* ZrS2 (P63mc), Sb substituting for Zr, 1 in 8: TASK (remark: doubtful: the moment doesn't fit the electron count, so bands are partly filled on this k-mesh) net spin magnetic moment per cell 0.558 μB, largest local spin magnetic moment μ<sub>spin</sub> 0.102 μB
* indium(III) chloride (InCl<sub>3</sub>), Zn substituting for In (Zn<sub>In</sub>) in a sheet, 1 in every 8 substituted: PBEsol net spin magnetic moment per cell 1 μB, largest local spin magnetic moment μ<sub>spin</sub> 0.060 μB
* MnTe2S6 (C2/m), neutral F interstitial, 27-atom cell: rVV10 net spin magnetic moment per cell 10 μB, largest local spin magnetic moment μ<sub>spin</sub> 3.391 μB
* Mo2Se3Te (P3m1), Zr substituting for Mo (next to 3 Se and 3 Te), 1 in 8: LDA (remark: doubtful: the moment doesn't fit the electron count, so bands are partly filled on this k-mesh) net spin magnetic moment per cell 1.504 μB, largest local spin magnetic moment μ<sub>spin</sub> 0.306 μB
* triclinic BaRh<sub>2</sub>F<sub>12</sub> (P-1, No. 2), Cl substituting for F (Cl<sub>F</sub>) (site 2 of 6), 1 in every 24 substituted: LDA net spin magnetic moment per cell 8 μB, largest local spin magnetic moment μ<sub>spin</sub> 1.074 μB
* monoclinic silver sulfite (Ag<sub>2</sub>SO<sub>3</sub>) (P2<sub>1</sub>/c, No. 14), Sb substituting for S (Sb<sub>S</sub>), 1 in every 8 substituted: WC net spin magnetic moment per cell 0.914 μB, largest local spin magnetic moment μ<sub>spin</sub> 0.148 μB
* trigonal RbCrS<sub>2</sub>O<sub>8</sub> (P-3, No. 147), Se substituting for S (Se<sub>S</sub>), 1 in every 6 substituted: r2SCAN+rVV10 net spin magnetic moment per cell 9 μB, largest local spin magnetic moment μ<sub>spin</sub> 2.554 μB
* langasite-type Pb<sub>3</sub>Mn<sub>3</sub>P<sub>2</sub>TeO<sub>14</sub>, Si substituting for P (Si<sub>P</sub>), 1 in every 4 substituted: r2SCAN (remark: not the ground state) net spin magnetic moment per cell 29 μB, largest local spin magnetic moment μ<sub>spin</sub> 4.234 μB
* LiHFeAsO5 (P-1), Pb substituting for Li, 1 in 4: r2SCAN+rVV10 (remark: not the ground state) net spin magnetic moment per cell 19 μB, largest local spin magnetic moment μ<sub>spin</sub> 4.050 μB
* ilmenite-type zinc metasilicate, Fe substituting for Zn (Fe<sub>Zn</sub>), 1 in every 8 substituted: r2SCAN net spin magnetic moment per cell 4 μB, largest local spin magnetic moment μ<sub>spin</sub> 3.491 μB
* monoclinic Si<sub>2</sub>CN<sub>4</sub> (Pc, No. 7), Ge substituting for N (Ge<sub>N</sub>) (3-fold site), 1 in every 16 substituted: mBJ net spin magnetic moment per cell 1 μB, largest local spin magnetic moment μ<sub>spin</sub> 0.474 μB
* trigonal In<sub>6</sub>TeS<sub>2</sub>Se<sub>3</sub> (P3m1, No. 156), P substituting for S (P<sub>S</sub>) (site 1 of 2), dopant: P, 25%: r2SCAN+D3(BJ) (remark: doubtful) net spin magnetic moment per cell 0.167 μB, largest local spin magnetic moment μ<sub>spin</sub> 0.060 μB
* tetragonal LiCuAl<sub>2</sub>Se<sub>4</sub> (I-42m, No. 121), neutral Cu monovacancy (V<sub>Cu</sub>), 32 atoms per supercell: RS-DDH (remark: doubtful) net spin magnetic moment per cell 1 μB
* Hf2TiSiO8 (I-4m2), In substituting for Si, 1 in 4: r2SCAN+D3(BJ)-ATM net spin magnetic moment per cell 1 μB, largest local spin magnetic moment μ<sub>spin</sub> 0.108 μB
* rhombohedral sodium hydrogen difluoride (NaHF<sub>2</sub>) (R-3m, No. 166), Pb substituting for Na (Pb<sub>Na</sub>), 1 in every 8 substituted: PBEsol net spin magnetic moment per cell 1 μB, largest local spin magnetic moment μ<sub>spin</sub> 0.196 μB
* SrCu4Sn (F-43m), Fe substituting for Cu, 1 in 16: LDA (remark: doubtful: the moment doesn't fit the electron count, so bands are partly filled on this k-mesh) net spin magnetic moment per cell 3.221 μB, largest local spin magnetic moment μ<sub>spin</sub> 2.678 μB
* Ba2LaRuO6 (R-3), Ge substituting for Ru, 1 in 4: PBEsol (remark: not the ground state) net spin magnetic moment per cell 8 μB, largest local spin magnetic moment μ<sub>spin</sub> 1.454 μB
* zinc-blende BeS (F-43m), Pd substituting for Be, 1 in 27: r2SCAN net spin magnetic moment per cell 2 μB, largest local spin magnetic moment μ<sub>spin</sub> 0.786 μB
* rhombohedral K<sub>3</sub>InCl<sub>6</sub> (R-3, No. 148), neutral Cu in an interstitial position (Cu<sub>i</sub>), 30 atoms per supercell: r2SCAN+rVV10 net spin magnetic moment per cell 1 μB, largest local spin magnetic moment μ<sub>spin</sub> 0.293 μB
* two-layer pseudowollastonite (calcium metasilicate) (C2/c, No. 15), Cu substituting for Ca (Cu<sub>Ca</sub>) (site 2 of 2), 1 in every 6 substituted: PBEsol net spin magnetic moment per cell 1 μB, largest local spin magnetic moment μ<sub>spin</sub> 0.640 μB
* Mg3Cd3SSe5 (Cm), Bi substituting for Mg (site 2 of 3), 1 in 9: r2SCAN net spin magnetic moment per cell 1 μB, largest local spin magnetic moment μ<sub>spin</sub> 0.366 μB
* BaH2I2O7 (C2/c), Br substituting for O (site 4 of 4), 1 in 14: PBEsol (remark: doubtful) net spin magnetic moment per cell 0.500 μB, largest local spin magnetic moment μ<sub>spin</sub> 0.068 μB
* H3OBr, neutral Br vacancy in a sheet, 35-atom cell: r2SCAN+D3(BJ)-ATM net spin magnetic moment per cell 1 μB, largest local spin magnetic moment μ<sub>spin</sub> 0.038 μB
* Zr3GeO8 (I-42m), W substituting for Ge, 1 in 4: PBEsol net spin magnetic moment per cell 2 μB, largest local spin magnetic moment μ<sub>spin</sub> 0.907 μB